Calculated properties

formula, system, method, remark, result
conversion of surface-bound CH3OH to surface-bound CH2OH and one H adatom on Rh(111) with acac preadsorbed at an areal density of 1.3 nm⁻², "1.57 nm² cell, acac: acetylacetonate", harmonic transition-state theory on r2SCAN+rVV10//rev-vdW-DF2, the same calculation in rev-vdW-DF2 missed its lab check on clean surfaces' barriers; any barrier to entering the layer is left out; the slab's lower magnetic state isn't used, "log10 of the reactive uptake coefficient at 300 °C, excluding site blocking by the layer -0.4"
reaction Ru(CH2CHCH2)2(cod)* → Ru(cyclo[CCH2CH2CHCHCH2CH2CH])(CH2CHCH2)2* + H* on Ru(0001) precovered with 1.9 CH2CHCH2 per nm², "1.59 nm² cell, cod: 1,5-cyclooctadiene", harmonic transition-state theory on r2SCAN+rVV10//rev-vdW-DF2, "the same calculation in rev-vdW-DF2 missed its lab check on clean surfaces' barriers; the barrier may be too high, as the path starts above the reactants' lowest state; any barrier to entering the layer is left out; may be too fast, as any rise to the separated fragments isn't counted", "log10 of the reactive uptake coefficient at 300 °C, excluding site blocking by the layer -0.2"
Cl transfer to the surface (SiH2Cl2* → SiH2Cl* + Cl*) on the Si-terminated NbSi2(10-12) slab with a preadsorbed F layer of 16.3 atoms nm⁻², simulation cell of 1.53 nm² in the surface plane, harmonic transition-state theory on rev-vdW-DF2, "this method missed its lab check on clean surfaces' barriers; the layer has a lower arrangement that the search missed; the barrier may be far too high, as the path may not begin at the reactant's lowest pose; the surface itself rearranges; counts from the reactant's rearranged layer; the top may be too high, as its layer is in a higher form than the reactant's; may include a further rebuilding of the surface", "log10 of the reactive uptake coefficient at 300 °C, excluding site blocking by the layer -49.0"
dissociation step *Mo(C6H6)2 → *Mo(C6H6) + *C6H6 on the (321) facet of Mo, -, harmonic transition-state theory on rev-vdW-DF2, "this method missed its lab check on barriers; close to its periodic image, so may depend on the cell's size; the barrier may be too low, as DFT didn't follow the whole path; DFT didn't follow the whole path; an earlier saddle may be higher", base-10 logarithm of the reactive sticking coefficient at 300 °C 0.0
dissociation of adsorbed AlH(CH3)2 into adsorbed AlH(CH3) and CH3 on Al-terminated Al3Ti(110) with 15.0 preadsorbed F atoms per nm², simulation cell of 1.4 nm² in the surface plane, harmonic transition-state theory on RPBE//rev-vdW-DF2, "the layer has a lower arrangement that the search missed; the barrier may be too high, as the path starts above the reactants' lowest state; the saddle has no imaginary mode on a rigid slab; the surface itself rearranges; the layer rearranges into a higher form than its reference, and a lower one may exist; may include a further rebuilding of the surface; the saddle is mainly another motion than the bond's breaking", "log10 of the reactive uptake coefficient at 300 °C, excluding site blocking by the layer -19.8"
H transfer to the surface (Si2H6* → SiH3SiH2* + H*) on the Si-terminated CoSi2(111) slab with a preadsorbed Cl layer of 9.9 atoms nm⁻², simulation cell of 1.12 nm² in the surface plane, harmonic transition-state theory on rev-vdW-DF2, "this method missed its lab check on clean surfaces' barriers; the layer has a lower arrangement that the search missed; the surface itself rearranges; the layer rearranges into a higher form than its reference, and a lower one may exist; may include a further rebuilding of the surface; a lower path may have been missed", "log10 of the reactive uptake coefficient at 300 °C, excluding site blocking by the layer -17.3"
reaction Al(CH3CH(CH2)CH3)3* → Al(CH3CH(CH2)CH3)2* + CH3CH(CH2)CH3* on Al-terminated θ-CuAl2(001) precovered with 5.5 I per nm², simulation cell of 1.83 nm² in the surface plane, harmonic transition-state theory on RPBE//rev-vdW-DF2, "the surface itself rearranges; the layer rearranges into a higher form than its reference, and a lower one may exist; the search may have missed a lower arrangement of the layer; only an estimate, as no saddle converged; may be too fast, as any rise to the separated fragments isn't counted", "log10 of the reactive uptake coefficient at 300 °C, excluding site blocking by the layer -26.7"
H transfer to the surface (SiH3N(CH3)2* → SiH2N(CH3)2* + H*) on the Si-terminated TaSi2(10-12) slab with a preadsorbed F layer of 15.7 atoms nm⁻², simulation cell of 1.53 nm² in the surface plane, harmonic transition-state theory on RPBE//rev-vdW-DF2, "the layer has a lower arrangement that the search missed; the barrier may be too high, as the path starts above the reactants' lowest state; the surface itself rearranges; counts from the reactant's rearranged layer; the top may be too high, as its layer is in a higher form than the reactant's; the search may have missed a lower arrangement of the layer; may include a further rebuilding of the surface; any barrier to entering the layer is left out; may be too fast, as any rise to the separated fragments isn't counted", "log10 of the reactive uptake coefficient at 300 °C, excluding site blocking by the layer -17.7"